| formula | space group | case | theory | result |
|---|---|---|---|---|
| VFeO3 | #155 | - | r²SCAN+U | theoretical bandgap 0.3 eV |
| MnBe | Pm-3m | - | DFT-r2SCAN | volume 10 Å^3/atom |
| CuBS2 | #122 | - | DFT-r2SCAN | calculated density 4.09 g cm⁻³; formation energy with respect to competing phases -16 meV per atom; atomization energy per atom 4.44 eV/atom |
| InZn2AsN4 | #121 | - | r²SCAN, harmonic | min. optical phonon freq. at Γ (DFT-r2SCAN, neg. if imag.) 145 1/cm; maximum Γ-point phonon frequency ω_max (r²SCAN, no non-analytic term correction) 738 1/cm; ω_min at cell-doubling q-points (r2SCAN, negative if imaginary) 90 1/cm; r2SCAN most negative phonon frequency (0 if no imaginary modes) 0 1/cm; maximum phonon frequency (r2SCAN) 763 1/cm; avg. phonon freq. (DFT, r2SCAN) 384 1/cm |
| zinc-blende GeSi | - | no spin | DFT-r2SCAN | ΔE_f 0.0 eV/atom |
| SnFeNiMgSe4 | #186 | - | HSE06+D3 | theoretical bandgap 0.2 eV |
| Nb2SeO6 | #5 | - | r²SCAN+rVV10 | magnetic moment per atom 0.0 μ_B/atom |
| CuLu3O5 | #187 | - | DFT-r2SCAN | ΔE_f -3.2 eV/atom |
| MoCoNiS4 | #5 | - | r²SCAN+rVV10 | largest local moment 2.02 μB; spontaneous magnetization 0.07 T; modulus of the electron spin polarization P(E_F) 29 %; energy by which FM order is favored over the best competing order 5 meV per magnetic atom |
| TiMoCo2Ge2 | P-42c | - | r²SCAN+rVV10 | shear modulus of elasticity 106 GPa; Young modulus 269 GPa |
| AuCa4Sb3 | #9 | - | DFT-r2SCAN | calculated density 5.17 g cm⁻³; formation energy with respect to competing phases 36 meV per atom; atomization energy per atom 3.51 eV/atom |
| BiSi2O4 | C2 | - | r²SCAN+rVV10 | volume 17 Å^3/atom |
| SnAl2ZnO6 | #4 | - | r²SCAN+rVV10 | volume 10 Å^3/atom |
| NbZrSi | #62 | - | DFT-r2SCAN | volume 18 Å^3/atom |
| CuYBaO3 | #11 | - | DFT-r2SCAN | volume 18 Å^3/atom |
| NiCu2O3 | #2 | - | r²SCAN+U+rVV10 | calculated density 6.70 g cm⁻³; formation energy with respect to competing phases 25 meV per atom |
| Ag2RhHfO5 | P-1 | - | DFT-r2SCAN | volume 13 Å^3/atom |
| Be3Mn | #25 | - | DFT-r2SCAN | largest local moment 3.01 μB; spontaneous magnetization 0.00 T; modulus of the electron spin polarization P(E_F) 0.00 %; energy by which FM order is favored over the best competing order -137 meV per magnetic atom |
| Ba2Ag2PbBi2Mg2Te6 | R-3m | - | r²SCAN+rVV10 | ΔE_f -0.9 eV/atom |
| V2LaBaO6 | #129 | - | r²SCAN+U | volume 12 Å^3/atom |
| Al2NbVTe6 | P-1 | - | r²SCAN+rVV10 | theoretical bandgap 0.0 eV |
| Pt2MnGa | I4/mmm | (102) surface | DFT-r2SCAN | surface energy γ 1.5 J m-2 |
| Fe3MnMoTa | #186 | - | DFT-r2SCAN | largest local moment 2.80 μB; spontaneous magnetization 0.00 T; modulus of the electron spin polarization P(E_F) 0.00 %; energy by which FM order is favored over the best competing order -48.8 meV per magnetic atom |
| SnCuV2 | #44 | - | DFT-r2SCAN | calculated density 7.63 g cm⁻³; formation energy with respect to competing phases 192 meV per atom; atomization energy per atom 4.06 eV/atom; total density of states (TDOS) at E_F 0.56 per eV per atom |